Computed values

| crystal | functional | remark | total activation energy for diffusion [eV] |
|---|---|---|---|
| Bi diffusion in bulk fcc Rh | PBEsol | the same calculation in r2SCAN missed its lab check | 3.51 |